First-principles data

## Co at the Σ7 (321)[-111] symmetric tilt grain boundary in bcc W, 1.06 solute atoms per nm²
r2SCAN results
remark: this method missed its lab check
ΔE_seg of the lowest-energy segregation site vs. the most stable bulk W site (negative = favourable): -1.01 eV